Simulation summary

| crystal | system | method | remark | result |
|---|---|---|---|---|
| O vacancy near the interface of orthorhombic Hf₀.₅Zr₀.₅O₂(100) on amorphous Al₂O₃ | 2.1 Å into the orthorhombic Hf0.5Zr0.5O2 from interface 2, at a site bonded to 1 Hf + 2 Zr | HSE06 | one site in one model; this method missed its lab check | trap energy above the o-Hf₀.₅Zr₀.₅O₂ valence band maximum, +2/+1 transition 3.57 eV; trap depth ε(+2/+1) below the o-Hf₀.₅Zr₀.₅O₂ CBM 2.00 eV; thermodynamic transition level ε(+2/+1) relative to the valence band maximum of amorphous Al₂O₃ 3.05 eV; separation between the amorphous Al₂O₃ conduction-band edge and the +2/+1 trap level, EC − Et 2.39 eV; trap energy above the o-Hf₀.₅Zr₀.₅O₂ valence band maximum, +1/0 transition 3.93 eV; trap depth ε(+1/0) below the o-Hf₀.₅Zr₀.₅O₂ CBM 1.63 eV |
| interstitial oxygen close to the interface of o-Hf₀.₅Zr₀.₅O₂(100) with amorphous SiO₂ | 1.2 Å into the amorphous SiO2 from interface 1, bonded to 1 O + 1 Si at charge +2, bonded to 1 Hf + 1 Si at charge -2 | TASK | one site in one model; not converged with the cell's size; the same calculation in HSE06 missed its lab check | trap energy above the o-Hf₀.₅Zr₀.₅O₂ valence band maximum, 0/-2 transition 1.79 eV |